First-principles data

Within DFT (LDA), Pb substituting for Si in Co2ZrSi2 in I4/mmm (1 in 10) is found to have a density of states within about 0.4 eV of the Fermi level of 0.658 states/eV per atom. Within WC, Y6Cu4AgAu in I4/mmm is found to have a density of states within about 0.4 eV of the Fermi level of 0.712 states/eV per atom and an energy of mixing from Y3Cu2Au and Y3Cu2Ag in the P4/mmm structure of -1.303 meV/atom. shandite Ni3Pb2S2 was studied in DFT (LDA), where its calculated gap between filled and empty levels equals 0.000 eV. Within DFT (PBEsol), Rh5CuAl4(110) surface in P4/mmm (8.4 Å film) is found to have a surface energy of 2.23 J/m2. The (11-20) surface of V4AuCuC2 in P-6m2 (7.2 Å film) was studied in PET-OMAD-S (machine-learned potential), where its surface energy equals 2.73 J/m2. Within DFT (PBEsol), NbAu2Zn3(101) surface in P4/mmm (5.5 Å film) is found to have a density of states within about 0.2 eV of the Fermi level of 0.590 states/eV per atom. Within mBEEF, a neutral W antisite on the Hf site in HfNb2WN2 in P4mm (24-atom cell, from the pure elements) (remark: doubtful: it includes the strain energy of another functional's geometry) is found to have a defect formation energy of 2.35 eV. Within PBEsol+SOC, Be2Re(10-10) surface in P6_3/mmc (3.8 Å film) is found to have a work function of 4.77 eV. CuAg3In4Te8 in R3m was studied in DFT (PBEsol), where its volume equals 32.1 Å³/atom. Within hybrid DFT (HSE06), Ca substituting for Sr in Sr2Pd4InAs3 in C222 (1 in 6) is found to have a density of states within about 0.4 eV of the Fermi level of 0.432 states/eV per atom. Within PET-OMat-S (machine-learned potential), V4Co4Ni in I4/mmm is found to have a bulk modulus of 211 GPa. Within MS-PBEl, Ba3FeSn2O9 in P-3m1 is found to have a density of states within about 0.4 eV of the Fermi level of 0.094 states/eV per atom, a spin polarisation near the Fermi level of 96.66 % and a largest spin moment on one atom of 3.432 μB. Within PBEsol+SOC, inverse Heusler Fe2CoAl(110) surface (6.0 Å film) is found to have a density of states within about 0.2 eV of the Fermi level of 0.952 states/eV per atom, a largest spin moment on one atom of 2.540 μB and a largest orbital moment on one atom, in size of 0.069 μB. The (10-10) surface of Cu2FeAlO4 in P-3m1 (7.3 Å film) was studied in hybrid DFT (HSE06), where its net moment equals 0.62 μB/atom. Y3C in Immm was studied in hybrid DFT (HSE06), where its density of states within about 0.4 eV of the Fermi level equals 0.813 states/eV per atom, its shear modulus (Hill average) equals 39.46 GPa, its Young's modulus (Hill average) equals 96.60 GPa, its Poisson's ratio (Hill average) equals 0.224, its longitudinal speed of sound in a polycrystal equals 4.975 km/s and its transverse speed of sound in a polycrystal equals 2.966 km/s. Within OFR2, HfTi2Fe3Ir2RhGa3 in Cm (remark: doubtful: it includes the strain energy of another functional's geometry) is found to have an energy of mixing from HfTi2Fe3Rh3Ga3 and HfTi2Fe3Ir3Ga3 in the Imm2 structure of 1.006 meV/atom.